Calculated properties

harmonic transition-state theory on RPBE//rev-vdW-DF2 predicts that the reaction CO2* → CO* + O* on Ru(10-15) precovered with 8.9 O per nm² (1.35 nm² cell) (remark: the barrier may be too high, as the path starts above the reactants' lowest state; the layer rearranges into a higher form than its reference, and a lower one may exist; the search may have missed a lower arrangement of the layer; the reactant is unbound in this method, so this means little) has a base-10 logarithm of the forward reaction rate constant in s⁻¹ at 200 °C of -2.3, a base-10 logarithm of the forward reaction rate constant in s⁻¹ at 300 °C of 0.1 and a base-10 logarithm of the forward reaction rate constant in s⁻¹ at 400 °C of 1.8.